Simulation summary

r2SCAN+rVV10 gives the removal of one surface atom as AlF3(g) on fluorinated α-Al2O3(0001) with 15.3 μ-F per nm², after adsorbing 4.4 HF/nm² (lateral cell area of 1.37 nm²) (remark: not checked against measurements; a rebuilt layer, which a real surface needn't reach; an upper bound) a lowest-energy removal cost among the sites examined, any ligands taken off the surface of 3.28 eV. RPBE//r2SCAN+rVV10 gives the removal of one surface atom as NH3(g) on AlN(10-10) with one OH on each top Al and one H on each top N, after adsorption of 8.6 HCl per nm² (lateral cell area of 0.93 nm²) (remark: not checked against measurements; a rebuilt layer, which a real surface needn't reach; an upper bound; the starting surface has a lower form) a lowest-energy removal cost among the sites examined, any ligands taken off the surface of 1.47 eV. r2SCAN+rVV10 gives the removal of one surface atom as SiBr4(g) on β-Si3N4(0001) (6.0 OH/nm², 6.0 NH/nm²) after Br substitution of 6.0 OH/nm² (lateral cell area of 1.50 nm²) (remark: not checked against measurements; an upper bound; the starting surface has a lower form) a lowest-energy removal cost among the sites examined, any ligands taken off the surface of 8.33 eV. rev-vdW-DF2//r2SCAN+rVV10 predicts that the removal of one surface atom as HfF4(g) on fluorinated monoclinic HfO2(001), with 7.6 bridging F per nm², after replacing 5.7 O per nm² by 2 F each (lateral cell area of 1.05 nm²) (remark: not checked against measurements; an upper bound; the starting surface has a lower form) has a lowest-energy removal cost among the sites examined, any ligands taken off the surface of 2.79 eV. rev-vdW-DF2//r2SCAN+rVV10 predicts that the removal of one surface atom as GeH3(g) on monolayer H-terminated Ge(111) (one H per top Ge atom) after uptake of a further 9.6 H atoms per nm² (lateral cell area of 1.25 nm²) (remark: not checked against measurements; a rebuilt layer, which a real surface needn't reach; an upper bound) has a lowest-energy removal cost among the sites examined, any ligands taken off the surface of 2.72 eV. HSE06//r2SCAN+rVV10 gives the removal of one surface atom as NH3(g) on amorphous Si2N2O with 1.7 NH2, 3.4 OH and 3.4 NH per nm², after adsorbing 6.8 HCl per nm² (1.18 nm² cell) (remark: not checked against measurements; a rebuilt layer, which a real surface needn't reach; an upper bound; one patch of a glass that a learned potential made; the starting surface has a lower form) a lowest-energy removal cost among the sites examined, any ligands taken off the surface of 1.47 eV. r2SCAN+rVV10 predicts that the removal of one surface atom as SiH2(g) on Si(111), with one H on each top Si atom, after adsorbing 3.5 H per nm² (1.15 nm² cell) (remark: not checked against measurements; a rebuilt layer, which a real surface needn't reach; an upper bound) has a lowest-energy removal cost among the sites examined, any ligands taken off the surface of 3.01 eV. rev-vdW-DF2//r2SCAN+rVV10 predicts that the removal of one surface atom as PdO(g) on initially unpassivated palladium (111) surface with oxygen adsorbed to an areal density of 22.9 atoms/nm² (lateral cell area of 0.79 nm²) (remark: not checked against measurements; a rebuilt layer, which a real surface needn't reach; an upper bound; its electronic state is in doubt; r2SCAN+rVV10's magnetism here may be an artefact) has a lowest-energy removal cost among the sites examined, any ligands taken off the surface of 5.28 eV. r2SCAN+rVV10 predicts that the removal of one surface atom as CCl4(g) on H-terminated 4H-SiC(000-1) (one H per top C) with 9.2 H per nm² replaced by Cl (lateral cell area of 0.98 nm²) (remark: not checked against measurements; a rebuilt layer, which a real surface needn't reach; an upper bound; on the hexagonally stacked one of this polytype's two terraces) has a lowest-energy removal cost among the sites examined, any ligands taken off the surface of 11.87 eV. RPBE//r2SCAN+rVV10 gives the removal of one surface atom as InCl(g) on clean InP(110) surface after uptake of 2.7 Cl atoms/nm² (lateral cell area of 1.47 nm²) (remark: not checked against measurements; a rebuilt layer, which a real surface needn't reach; an upper bound) a lowest-energy removal cost among the sites examined, any ligands taken off the surface of 1.44 eV. r2SCAN+rVV10 predicts that the removal of one surface atom as CoCl2(g) on initially unpassivated cobalt (0001) surface with chlorine adsorbed to an areal density of 19.0 atoms/nm² (lateral cell area of 0.63 nm²) (remark: not checked against measurements; a lower structure may exist; a rebuilt layer, which a real surface needn't reach; an upper bound; may include the layer's own relaxation) has a lowest-energy removal cost among the sites examined, any ligands taken off the surface of 2.12 eV. RPBE//r2SCAN+rVV10 gives the removal of one surface atom as MoBr5(g) on initially unpassivated molybdenum (211) surface with bromine adsorbed to an areal density of 12.4 atoms/nm² (lateral cell area of 0.97 nm²) (remark: not checked against measurements; a rebuilt layer, which a real surface needn't reach; an upper bound; r2SCAN+rVV10's magnetism here may be an artefact) a lowest-energy removal cost among the sites examined, any ligands taken off the surface of -1.46 eV. r2SCAN+rVV10 predicts that the removal of one surface atom as Rh(g) on initially unpassivated rhodium (111) surface with fluorine adsorbed to an areal density of 12.1 atoms/nm² (lateral cell area of 0.75 nm²) (remark: not checked against measurements; a rebuilt layer, which a real surface needn't reach; an upper bound; r2SCAN+rVV10's magnetism here may be an artefact) has a lowest-energy removal cost among the sites examined, any ligands taken off the surface of 6.14 eV. RPBE//r2SCAN+rVV10 predicts that the removal of one surface atom as GeH(g) on (100) surface of Si0.5Ge0.5, reconstructed p(2×2) with buckled dimers and initially bare, after adsorbing 1.6 H per square nanometre (lateral cell area of 1.23 nm²) (remark: not checked against measurements; an upper bound; one random arrangement of the alloy) has a lowest-energy removal cost among the sites examined, any ligands taken off the surface of 4.74 eV. r2SCAN+rVV10 gives the removal of one surface atom as V(g) on originally bare VN(100) in which 3.0 N per nm² were replaced by 3 Cl apiece (lateral cell area of 0.67 nm²) (remark: not checked against measurements; a rebuilt layer, which a real surface needn't reach; an upper bound; its electronic state is in doubt) a lowest-energy removal cost among the sites examined, any ligands taken off the surface of 6.18 eV. r2SCAN+rVV10 gives the removal of one surface atom as CoO(g) on initially bare CoSi2(111), ending in a Si-Co-Si trilayer, after adsorbing 0.9 O per nm² (1.10 nm² cell) (remark: not checked against measurements; an upper bound) a lowest-energy removal cost among the sites examined, any ligands taken off the surface of 7.12 eV.